DFT results

## FrPtH (space group Cmcm, No. 63)
optB88-vdW results
volume: 27.0 Å³ per atom